Calculated properties

Si-rich a-SiN:H with 13 at.% H (Si52N56H16 model), reaction Si-Si + H2 → Si-H + H-Si of one molecule with one Si-Si bond, at one 2.6 Å bond picked for a low transition state, with the attacked Si bonded to 2 N and 2 Si, and the leaving Si to 1 N and 3 Si at angles of 109°, 112° and 126° to the bond, in the product by r2SCAN+rVV10 (remark: the glass is a bond-switching model) => internuclear distance r(Si–Si), attacked atom to leaving atom 3.38 Å, Si–H attack distance (target atom to the attacking atom of the molecule) 1.48 Å, distance between the attacking H of the molecule and the transferred H 1.88 Å, distance between the leaving-group silicon and the transferring hydrogen 1.47 Å